## C8H12CdN6S4 in P21/c
r²SCAN+rVV10 results
calculated electronic band gap: 4.08 eV

## Ag₂F₃ in No. 167
hybrid DFT (HSE06) results
calculated electronic band gap: 0.00 eV